At the B3LYP-D4/C-PCM with 12 explicit outer waters level, the [Cr(C2H8N2)(OH)(H2O)3]²⁺ complex in water (octahedral, quartet, ligand bound by 2 amine N; ligand, in any protonation state: ethylenediamine) shows an average bond distance between Cr and the amine N of the ligand of 2.083 Å, a mean Cr–OH bond distance of 1.926 Å, a mean Cr–O(water) bond distance of 2.032 Å, a no. of H-bonds donated to outer H₂O of 7 and a number of hydrogen bonds donated to the solute by outer-shell water molecules of 4.
At the DD-r2SCAN level, the V_In–Ga_In complex in bixbyite diindium trioxide (Ia-3, no. 206) (charge-state-specific ground-state geometry) (remark: the supercell may bias an open shell's anisotropy; not checked against measurements) shows a minimum principal component of the elastic dipole tensor for q = 0 (positive = expansive) of -11.0 eV, an intermediate eigenvalue of the elastic dipole tensor in charge state 0 (positive for lattice expansion) of -6.5 eV and a P1 in the 0 charge state (elastic dipole principal values ordered P1 ≥ P2 ≥ P3, positive for dilatation of the crystal) of -3.0 eV.
According to HSE, the point defect La_Hf in ferroelectric orthorhombic hafnium(IV) oxide (charge 0, spin 1/2, about C1 symmetry, nucleus: La with 8 O at 2.29 to 2.97 Å, part of the defect, 2.32 Å from the atom with the most spin) (remark: a lower, rearranged state exists; the electron may be partly the host's own; the isotropic part lacks core polarization) has a smallest-magnitude principal value of the HFC tensor A(¹³⁹La) of 69.6 MHz, a ¹³⁹La A-tensor principal component (intermediate in magnitude) of 70.3 MHz and a ¹³⁹La A-tensor principal component (largest in magnitude) of 221 MHz.
According to detailed balance with unit sticking on r2SCAN+rVV10//rev-vdW-DF2, Al(N(CH3)2)2I adsorbed on Al/Cu-terminated η2-CuAl(001) (axes b < c < a) (remark: the same calculation in rev-vdW-DF2 missed its lab check on binding energies) has a desorption rate constant at 200 °C, log10(k/s⁻¹) of -14.9, a desorption rate constant at 300 °C, log10(k/s⁻¹) of -8.8 and a desorption rate constant at 400 °C, log10(k/s⁻¹) of -4.5.
At the RPBE level, the Si vacancy on Mo/Si-terminated C11b MoSi2(103) (ideal cut) (remark: not checked against measurements; this ideal face wouldn't be stable in equilibrium; may not be converged with the cell's size) shows an effective formation energy, measured from the perfectly stoichiometric bulk crystal at 300 °C of 1.24 eV.
According to harmonic transition-state theory on optB88-vdW//rev-vdW-DF2, the reaction SiBr3CH3* → SiBr2CH3* + Br* on Si-terminated Mo5Si3(110) (remark: the same calculation in rev-vdW-DF2 missed its lab check on barriers; DFT didn't follow the whole path) has a log10 of the reverse rate coefficient in s⁻¹ per surface site at 300 °C, for unit coverages of the reacting species of -4.3 and a log10 of the probability of reaction per surface impingement from the gas at 300 °C of -2.9.
At the HSE06 on r2SCAN geometries level, a Ga atom (bonded to 5 O; 2.32 Å from the defect) at an O vacancy holding one H (charge +1; as H on metal; the missing O was bonded to 4 Ga; nearest metals Ga at 1.9 Å, Ga at 2.2 Å, Ga at 2.3 Å, Ga at 2.5 Å and Ga at 3.3 Å) in indium gallium oxide (amorphous, 1 In per 5 Ga) (remark: such values missed their lab check; a learned potential made the glass) shows a gallium-71 quadrupolar coupling C_Q of -16.8 MHz.
At the RPBE//r2SCAN+rVV10 level, the reaction 2 N(surface) + 3 H2O(g) → 3 O(surface) + 2 NH3(g) on β-Si3N4(0001), rearranged from the bare surface, with 3 O substituted for 2 N at 2.7 places per nm² (1.50 nm² surface cell) (remark: not checked against measurements; a rebuilt layer, which a real surface needn't reach; its edge-sharing tetrahedra may be unusually reactive) shows a mean energy of reaction for raising the coverage from 2.0 per nm² to this value of -5.14 eV.
At the PBEsol at r2SCAN's lattice level, the N_C–N_C complex in diamond (carbon) (D3d-symmetric defect, q = +1) shows an average distance between the other nitrogen atom of the defect pair and 3 neighboring carbon atoms of 1.476 Å and an average distance between one of the two defect N atoms and 3 neighboring C atoms of 1.476 Å.
According to B3LYP-D4/C-PCM, the splitting of the Si–Si bond of the Si model cluster SiH3-SiH3 on reaction with the HF2⁻ anion under aqueous conditions (6 extra explicit H2O, [etchant] = 1 M, direct route, no adduct) (remark: this method missed its lab check) has a G(top) − G(bottom) at 25 °C for the two points that set the ωB97M-V barrier of 112.6 kJ/mol.
According to r2SCAN with semicore states, an O atom (bonded to 2 In and 1 Ga at 1.87 to 2.11 Å) in amorphous In-Ga-Zn oxide (In:Ga:Zn = 2:3:1) (defect-free, quenched sample 6) (remark: such values missed their lab check; a learned potential made the glass) has a C_Q(¹⁷O) of 4.35 MHz.
At the RPBE on r2SCAN geometries level, Ga diffusing by the vacancy mechanism in orthorhombic rhodium monosilicide (RhSi) (Pnma, no. 62) (substitutional on the Si site, paired with a Si vacancy, b < a < c setting) (remark: not checked against measurements) shows an Eb(solute–vacancy), with Eb > 0 for attraction of 0.11 eV.
At the r2SCAN+rVV10 on r2SCAN geometries level, an isolated Ti atom dissolved in a-SiOₓ of composition x = 1.5 (ensemble mean over amorphous models, lowest-energy site in each) (remark: not checked against measurements; the glass is a bond-switching model; charge or spin leaves the guest in some cells) shows a (+2/+1) thermodynamic transition level above the valence band edge of 0.69 eV and a (+1/0) thermodynamic transition level above the valence band edge of 1.61 eV.
According to PBEsol ΔSCF on r2SCAN+rVV10 geometries, a surface Ti atom (bonded to 5 O, and to F of the adsorbate; 0.5 Å below the adsorbate-free surface's top heavy atom; one of 2 alike) beside reacted NF3 (split into NO (with O from the slab, with no bond to the surface) and 3 × F (on Ti)) on clean (101) face of TiO2 in the anatase structure (coverage 0.86 × 10¹⁴ cm⁻²) (remark: its lab check passed, but had no case like this; other products may be lower; less sure for a transition metal in a compound) has a Ti 2p3/2 binding energy shift relative to the substrate peak of 0.27 eV.
According to r2SCAN+rVV10//rev-vdW-DF2, the formation of Al(CH3)2* and H* from AlH(CH3)2* on the Al/Rh-terminated RhAl(110) slab with Al preadsorbed at an areal density of 15.8 nm⁻² (surface cell area 1.01 nm²) (remark: this method puts whole depositions too far uphill; the surface itself rearranges) has a reaction energy with each species adsorbed separately of 0.28 eV.
According to PBEsol on r2SCAN geometries, La migration by the vacancy mechanism in RuSi (Pm-3m) (on Ru's site, paired with a vacancy of Ru) (remark: not checked against measurements; an upper bound; activation energies built on it missed their lab check) has a barrier to long-range 3D migration of 3.40 eV and an energy of the highest solute–vacancy exchange transition state above the lowest-energy solute–vacancy pair of 0.56 eV.